First-principles data

DFT-HSE06 predicts that Mg2NbN3 in C2/m has a cell volume per atom of 10.3 Å^3/atom.
DFT-r2SCAN predicts that C5 Ta4 U1 in C2/m has a crystallographic density Dx of 14.32 g cm⁻³, an energy relative to competing phases of 8 meV per atom, an E_coh of 8.18 eV per atom and a density of states at the Fermi energy of 0.41 per eV per atom.
PBEsol+DMFT at 600 K with J = 0.4 eV and a fixed double counting, paramagnetic predicts that Co3 Fe1 Se8 in R3̄ (j: 0.4, double counting: fixed, kelvin: 600) has an Eg (DMFT, paramagnetic) of 0.0 eV, a DMFT mass enhancement 1/Z of 1.7, a γ_DMFT per f.u. of 48.8 mJ/(mol K²), a maximum persistent local moment μ_loc (one Cartesian component, paramagnetic DMFT) of 0.5 Bohr magnetons and a largest single-axis instantaneous local moment from dynamical mean-field theory of 1.43 Bohr magnetons.
DFT-r2SCAN predicts that O6 Si1 Ti2 in Fdd2 has a crystallographic density Dx of 3.60 g cm⁻³, an energy relative to competing phases of 136 meV per atom and an E_coh of 6.54 eV per atom.
r2SCAN+rVV10 predicts that FeGa4N5 in I-4m2 has a formation energy of -0.58 eV per atom.
DFT-r2SCAN gives Fe4Co4C in I4/mmm a cell volume per atom of 10.9 Å^3/atom.
DFT-r2SCAN gives ordered Cs₀.₂K₀.₈I in Pmma a crystallographic density Dx of 2.73 g cm⁻³, an energy relative to competing phases of 65 meV per atom and an E_coh of 2.70 eV per atom.
DFT-HSE06 predicts that Cr2 O12 Sr3 W2 in P4̄m2 has a computed VBM–CBM gap of 2.92 eV.
DFT-PBE predicts that Cr1 La2 Mo1 O6 in I4/m has a crystallographic density Dx of 6.95 g cm⁻³, an energy relative to competing phases of 122 meV per atom and an E_coh of 6.35 eV per atom.
DFT-r2SCAN predicts that Cu2 F7 Sc1 in I4/mmm has a cell volume per atom of 18.5 Å^3/atom.
DFT-PBEsol predicts that Hf2 Lu1 N2 in R3̄m has a magnetic moment per atom of 0.00 μ_B/atom.
PBE0 gives monoclinic YO(OH) a computed VBM–CBM gap of 6.53 eV.